Calculated properties

With PET-OMAD-S (machine-learned potential), we obtain for Al1 Ca1 Zn1 in No. 74 a bulk modulus of 52 GPa.
With r²SCAN+D3(BJ)-ATM, we obtain for Cl1 F3 K2 Pd1 in No. 38 a volume of 19.3 Å³ per atom.
With PET-MAD-S 1.6 (machine-learned potential), we obtain for Cd2SnS3 in Immm an energy of formation of -0.63 eV per atom.
With PET-OMAD-S (machine-learned potential), we obtain for C2 Si1 Ti1 in No. 31 a volume of 11.6 Å³ per atom.
Calculations on Cd1 Hg1 Se3 Te1 Zn2 in No. 8 with PET-OMAD-S (machine-learned potential) yield a shear modulus (Hill average) of 18.62 GPa, a Young's modulus (Hill average) of 49.87 GPa, a highest zone-centre vibration of the computed cell of 201.8 cm⁻¹, an energy of mixing from CdZn3Se3Te and CdHg3Se3Te in the Cm structure of 0.584 meV/atom, a Poisson's ratio (Hill average) of 0.339 and a longitudinal speed of sound in a polycrystal of 3.488 km/s.
With rev-vdW-DF2, we obtain for 1T-hafnium disulphide (ε_biax = +0.75% in the (0001) plane) an energy relative to the unstrained cell of 1.149 meV/atom and a mean in-plane stress, positive in tension of 1.229 GPa.
Calculations on As4 Ga3 In2 Sb1 in No. 8 with r2SCAN (remark: without LO-TO splitting) yield a top optical phonon of 252 cm⁻¹.
Calculations on NbRu2Ti in Fm-3m with RPA@r²SCAN (remark: doubtful: it includes the strain energy of another functional's geometry) yield an energy of formation of -0.47 eV per atom.
Calculations on CsY2TlS4 in P-6m2 (on the lattice of CsY2TlSe4) with HSE06 yield a computed band gap of 2.69 eV.
With DD-RSH-CAM, we obtain for Al1 B5 N6 in No. 156 (P = 10 GPa) a computed smallest direct gap of 7.191 eV.
With r2SCAN, we obtain for Al5 Rh3 in No. 35 a computed band gap of 0.00 eV.
Calculations on ZrOsGa in P-62m with HSE06 yield an energy of formation of -0.67 eV per atom.
Calculations on Ag3PO4 (silver(I) phosphate) in No. 164 with DD-PBE0 yield a computed smallest direct gap of 3.134 eV.
With SG4, we obtain for orthorhombic VIr (uniaxial strain ε = +1.2% along [010]) a density of states within about 0.2 eV of the Fermi level of 0.700 states/eV per atom, a mean Fermi velocity of 2.632 10⁵ m/s, an energy relative to the unstrained cell of 1.575 meV/atom and a uniaxial stress, positive in tension of 3.283 GPa.
With rVV10, we obtain for H2 Hf1 S1 Se1 in No. 12 a computed band gap of 0.65 eV.
Calculations on Hf3 N1 Ti1 in No. 221 with PBEsol yield a volume of 17.1 Å³ per atom.
With PBEsol, we obtain for Ir1 Li1 O6 Rb2 in No. 225 a median energy of the optical transitions of 1.637 eV and a Poisson's ratio (Hill average) of 0.328.
Calculations on Pt1 Sr1 Te1 in No. 109 with HSE06 yield an energy of formation of -1.25 eV per atom.
Calculations on B2 Nb4 P1 Sn1 in No. 187 with HISS yield a computed band gap of 0.00 eV.
Calculations on Al1 In1 O6 W1 in No. 163 (ε_biax = +2% in the (0001) plane) with SCAN+rVV10 yield an energy relative to the unstrained cell of 9.900 meV/atom and a mean in-plane stress, positive in tension of 7.393 GPa.
With PET-OMAD-S (machine-learned potential), we obtain for Hf1 Nb3 in No. 123 (remark: without LO-TO splitting) a top optical phonon of 190 cm⁻¹.
Calculations on Ag3 Al1 Ga2 Se6 in No. 5 with PBEsol yield a bulk modulus of 61 GPa.
With CHGNet 0.3.0 (machine-learned potential), we obtain for SrAg5 in P6/mmm (-1.5% biaxial strain in the (11-20) plane) (remark: without LO-TO splitting) a top optical phonon of 173 cm⁻¹.
With HSE06, we obtain for In2 O5 Sr2 in No. 12 a computed smallest direct gap of 3.435 eV.